DFT results

Task: estimate the LDA result for an isolated sheet of NiTeS (P3m1) (thickness of 4 layers).
Answer: energy of cleavage 0.73 J m-2

Q: What does r2SCAN+SOC give for neutral antisite Mg on the Al sublattice in AlY2MgN (P4/mmm) (cell size N_atoms = 40)?
A: The DOS within ~0.4 eV of EF is 0.242 states/eV per atom.

Q: What does PET-OMAD-S+D3(BJ) (machine-learned potential) give for In2GaAl2Sb5 (I-4m2)?
A: The compression modulus is 51 GPa.

Q: What does LDA give for the (100) surface of BaPtAuBi2 (P21/m) (10.0 Å film)?
A: The DOS within ~0.2 eV of EF is 0.434 states/eV per atom.

Q: What does PBEsol give for PtIr(100) (P4/nmm) (t_film = 8.2 Å)?
A: The vacuum work function is 5.29 eV.

Q: What does PBEsol give for Ru5Nb2Ti3(110) (P4/mmm) (t_film = 8.7 Å)?
A: The DOS within ~0.2 eV of EF is 0.742 states/eV per atom.

Task: estimate the PBEsol result for neutral antisite Bi on the Ga sublattice in BiGaZn (F-43m) (24 atoms per supercell, pure elements as reference) (remark: doubtful).
Answer: energy of formation 0.48 eV

Task: estimate the r2SCAN result for a neutral vacancy on the Nb sublattice in Nb2Ta4C3 (P31m) (27 atoms per supercell, pure elements as reference).
Answer: energy of formation 5.04 eV